Computed values

Compound  Symmetry  Case  Method  Remark  Result  expt.
W2O5  C2/c  -3% equibiaxial strain in (001)  DFT (PBEsol)  -  density of electronic states g(E) within roughly 0.4 eV on either side of the Fermi level 0.289 states/eV per atom; E(ε) − E(0) 22.22 meV/atom; average in-plane stress (tensile positive) -9.421 GPa  -
Au5Ag3Nb4  I4mm  -  r2SCAN meta-GGA  -  density of electronic states g(E) within roughly 0.4 eV on either side of the Fermi level 0.452 states/eV per atom  -
Fe6SiC2F6  P-31m  -  rev-vdW-DF2  -  density of electronic states g(E) within roughly 0.4 eV on either side of the Fermi level 0.729 states/eV per atom; spin polarization P close to the Fermi level -78.95 %; largest on-site spin moment 2.012 μ_B  -
SnZr2  Pnma  -  r2SCAN meta-GGA  -  density of electronic states g(E) within roughly 0.4 eV on either side of the Fermi level 0.805 states/eV per atom; energy per atom referenced to the I4/mcm structure -25.95 meV/atom  -
Pt2HfNbS8  C2/m  -  rev-vdW-DF2  -  density of electronic states g(E) within roughly 0.4 eV on either side of the Fermi level 0.244 states/eV per atom  -
Cd6TeSe5  P1  -  DFT (PBEsol)  -  density of electronic states g(E) within roughly 0.4 eV on either side of the Fermi level 0.071 states/eV per atom  -
InGa2NAs2  P3m1  -  r²SCAN+D4  -  density of electronic states g(E) within roughly 0.4 eV on either side of the Fermi level 0.119 states/eV per atom  -
Ir5Ru7  P3m1  -  HSE06 hybrid DFT  -  density of electronic states g(E) within roughly 0.4 eV on either side of the Fermi level 0.682 states/eV per atom  -
Au7AgCuSn3  Imm2  -1.2% uniaxial strain along [010]  r2SCAN meta-GGA  -  density of electronic states g(E) within roughly 0.4 eV on either side of the Fermi level 0.306 states/eV per atom; E(ε) − E(0) 0.336 meV/atom; longitudinal stress in uniaxial tension (+) or compression (−) -0.469 GPa  -
Re2Se3Te  P-6m2  -  rev-vdW-DF2+SOC  doubtful  density of electronic states g(E) within roughly 0.4 eV on either side of the Fermi level 0.831 states/eV per atom; largest on-site spin moment 0.074 μ_B; maximum on-site orbital magnetic moment (absolute value) 0.035 μ_B  -
CoRh3Cu4Al8  Imm2  +0.75% biaxial strain in the (001) plane  r2SCAN meta-GGA  -  density of electronic states g(E) within roughly 0.4 eV on either side of the Fermi level 0.126 states/eV per atom; E(ε) − E(0) 1.669 meV/atom; average in-plane stress (tensile positive) 2.778 GPa  -
Ir4Fe11Mn  Pm-3m  -  DFT (PBEsol)  -  density of electronic states g(E) within roughly 0.4 eV on either side of the Fermi level 1.001 states/eV per atom; spin polarization P close to the Fermi level 8.15 %; largest on-site spin moment 2.574 μ_B  -
Ga4Ag3PdSrBa  I212121  under uniaxial strain of +4.5% in the [001] direction  HSE06 hybrid DFT  -  density of electronic states g(E) within roughly 0.4 eV on either side of the Fermi level 0.457 states/eV per atom; E(ε) − E(0) 1.578 meV/atom; longitudinal stress in uniaxial tension (+) or compression (−) 0.284 GPa  -
Ga3U  P4/mmm  -  TM  not the ground state  density of electronic states g(E) within roughly 0.4 eV on either side of the Fermi level 1.020 states/eV per atom; largest on-site spin moment 1.987 μ_B  Ga3U (Cu3Au type, Pm-3m): ordered moment 0.72 μB (for U, 4.2 K, neutron diffraction)
Pt6HfGe6  P6/mmm  fixed HfCo6Ge6 cell  HSE06 hybrid DFT  doubtful  density of electronic states g(E) within roughly 0.4 eV on either side of the Fermi level 0.315 states/eV per atom  -
Au2CuSn3  R-3c  -  r2SCAN meta-GGA  -  density of electronic states g(E) within roughly 0.4 eV on either side of the Fermi level 0.336 states/eV per atom  -
Mo2TiWS8  Imm2  -  rev-vdW-DF2  -  density of electronic states g(E) within roughly 0.4 eV on either side of the Fermi level 0.303 states/eV per atom  -
Hf3ZrSe3Te5  P3m1  at 1 GPa  vdW-DF-cx  -  density of electronic states g(E) within roughly 0.4 eV on either side of the Fermi level 0.250 states/eV per atom  -
MgIr2C6  Cmmm  -  r2SCAN meta-GGA  -  density of electronic states g(E) within roughly 0.4 eV on either side of the Fermi level 0.525 states/eV per atom  -
Ni2MnRhSe8  C2/m  external pressure of 2 GPa  DFT (PBEsol)  not the ground state  density of electronic states g(E) within roughly 0.4 eV on either side of the Fermi level 0.448 states/eV per atom; spin polarization P close to the Fermi level -4.40 %; largest on-site spin moment 3.235 μ_B  -
Ti5Co6Ta  Cmmm  fixed TaCo6Al5 cell  DFT (PBEsol)  -  density of electronic states g(E) within roughly 0.4 eV on either side of the Fermi level 1.241 states/eV per atom  -
V3AuN  Pm-3m  -  r2SCAN meta-GGA  -  density of electronic states g(E) within roughly 0.4 eV on either side of the Fermi level 0.899 states/eV per atom  -
Mo3TiS6Te2  P3m1  fixed ZrMo3S6Te2 cell  DFT-LDA  -  density of electronic states g(E) within roughly 0.4 eV on either side of the Fermi level 0.236 states/eV per atom  -
In3S4  Fd-3m  -1% biaxial strain in the (001) plane  r2SCAN meta-GGA  -  density of electronic states g(E) within roughly 0.4 eV on either side of the Fermi level 0.327 states/eV per atom; average in-plane stress (tensile positive) -0.541 GPa  -
Pb2VMo2Se10  P-3m1  -  rVV10  -  density of electronic states g(E) within roughly 0.4 eV on either side of the Fermi level 0.767 states/eV per atom; spin polarization P close to the Fermi level 16.89 %; largest on-site spin moment 1.291 μ_B  -
W5Te8  C2/m  +1.5% uniaxial strain along [001], other dimensions held  optB88-vdW  -  density of electronic states g(E) within roughly 0.4 eV on either side of the Fermi level 0.602 states/eV per atom  -
Ni2Pt7  P-31m  collinear AFM, moments changing sign from one (0001) plane to the next  r2SCAN meta-GGA  -  density of electronic states g(E) within roughly 0.4 eV on either side of the Fermi level 0.919 states/eV per atom; largest on-site spin moment 1.188 μ_B  -
W2Al2O7  C2/m  -  r2SCAN meta-GGA  -  density of electronic states g(E) within roughly 0.4 eV on either side of the Fermi level 0.250 states/eV per atom  -
Ti2HfN3  P21/m  -  mBEEF  -  density of electronic states g(E) within roughly 0.4 eV on either side of the Fermi level 0.379 states/eV per atom  -
NiRb3O2  P42/mnm  under uniaxial strain of +1.5% in the [110] direction  DFT (PBEsol)  -  density of electronic states g(E) within roughly 0.4 eV on either side of the Fermi level 0.469 states/eV per atom; spin polarization P close to the Fermi level -98.02 %; largest on-site spin moment 0.754 μ_B; E(ε) − E(0) 0.895 meV/atom; longitudinal stress in uniaxial tension (+) or compression (−) 0.830 GPa  -
W3TaS8  Imm2  external pressure of 3 GPa  SCAN+rVV10  -  density of electronic states g(E) within roughly 0.4 eV on either side of the Fermi level 0.227 states/eV per atom  -
Ag2V3TiTa6  I4mm  -  r2SCAN meta-GGA  doubtful  density of electronic states g(E) within roughly 0.4 eV on either side of the Fermi level 1.121 states/eV per atom  -